First-principles data

W3Ti2TaC3 [P3m1]
functional: DFT (r2SCAN)
heat of formation: -0.48 eV atom⁻¹

Ti4IrZn [P4/mmm]
functional: hybrid DFT (HSE06)
heat of formation: -0.52 eV atom⁻¹

NaLaPbSeTe2 [Cmcm]
functional: hybrid DFT (HSE06)
heat of formation: -1.12 eV atom⁻¹

YCd2PO6 [R-3]
functional: SevenNet-l3i5+D3(BJ) (machine-learned potential)
heat of formation: -1.99 eV atom⁻¹

Ga4Pt2MgSr [Amm2]
functional: hybrid DFT (HSE06)
remark: doubtful: it includes the strain energy of another functional's geometry
heat of formation: -0.70 eV atom⁻¹

Pb5Sn2Si [P3m1]
functional: PET-OMat-S (machine-learned potential)
heat of formation: 0.29 eV atom⁻¹

SnRh2Cd [Fm-3m]
functional: RPA@r²SCAN
heat of formation: -0.43 eV atom⁻¹

Zn3Ba2 [Immm]
functional: DFT (LDA)
remark: doubtful: it relaxed to a cell whose proportions differ from the given one's by over 8%
heat of formation: -0.15 eV atom⁻¹

AlHf4C2As [P-6m2]
functional: DFT-PBEsol
heat of formation: -0.87 eV atom⁻¹

NaSbS2 [C2/c]
functional: DFT-PBEsol
heat of formation: -0.70 eV atom⁻¹

HfTi2InC [P4/mmm]
functional: hybrid DFT (HSE06)
heat of formation: -0.59 eV atom⁻¹

In2SnS [R-3m]
functional: PET-MAD-S 1.6 (machine-learned potential)
heat of formation: -0.19 eV atom⁻¹

Ga4InAlP2As4 [C222]
functional: DFT-PBEsol
heat of formation: -0.33 eV atom⁻¹

vacancy-ordered double perovskite Cs2TeCl6 [Fm-3m]
functional: WC
heat of formation: -1.39 eV atom⁻¹

SnHfS2Te2 [P3m1]
functional: hybrid DFT (HSE06)
remark: doubtful: it includes the strain energy of another functional's geometry
heat of formation: -0.53 eV atom⁻¹

SnZrTiSe6 [R3]
functional: hybrid DFT (HSE06)
remark: doubtful: it includes the strain energy of another functional's geometry
heat of formation: -1.01 eV atom⁻¹

Bi2Sn2Te5 [P-3m1]
functional: r²SCAN+rVV10
heat of formation: -0.28 eV atom⁻¹

V3ZnC2 [P63/mmc]
functional: DFT-PBEsol
heat of formation: -0.50 eV atom⁻¹

CoSi2 [Cmce]
functional: hybrid DFT (HSE06)
heat of formation: -0.28 eV atom⁻¹
measured: CoSi2 (Fm-3m): formation enthalpy -24.6 kcal/mol, or -0.356 eV/atom (298 K)

CuBaGe2 [R-3m]
functional: DFT-PBEsol
heat of formation: -0.39 eV atom⁻¹

MoW2S5Te [P3m1]
functional: DFT (LDA)
remark: doubtful: it includes the strain energy of another functional's geometry
heat of formation: -0.82 eV atom⁻¹

AlLi2 [C2/m]
functional: PET-OMAD-S (machine-learned potential)
heat of formation: -0.09 eV atom⁻¹

Al4V2Hf [I4/mmm]
functional: r²SCAN-L
heat of formation: -0.39 eV atom⁻¹

Cd3Mg3S5Te [P3m1]
functional: DFT (r2SCAN)
heat of formation: -1.16 eV atom⁻¹

CaSrNI [P-6m2]
functional: PBEsol+D3(BJ)
heat of formation: -1.71 eV atom⁻¹

Sc3CdN [Pm-3m]
functional: DFT (r2SCAN)
heat of formation: -1.14 eV atom⁻¹

ordered MnAl0.5In1.5 [Fmmm]
functional: AM05
remark: doubtful: it includes the strain energy of another functional's geometry
heat of formation: 0.14 eV atom⁻¹

NbRbTe3 [Cmc21]
functional: r²SCAN-L
remark: doubtful: it includes the strain energy of another functional's geometry
heat of formation: -0.73 eV atom⁻¹

Al3PdSc3Si2 [P-62m]
functional: optB88-vdW
remark: doubtful: it includes the strain energy of another functional's geometry
heat of formation: -0.80 eV atom⁻¹

PtTi3S3Se5 [P3m1]
functional: DFT (r2SCAN)
remark: doubtful: it includes the strain energy of another functional's geometry
heat of formation: -1.14 eV atom⁻¹

Al2CuAsSe2 [I-4m2]
functional: PBEsol+D3(BJ)
remark: doubtful: it includes the strain energy of another functional's geometry
heat of formation: -0.45 eV atom⁻¹

AuLa2Ge [Fm-3m]
functional: hybrid DFT (HSE06)
heat of formation: -0.79 eV atom⁻¹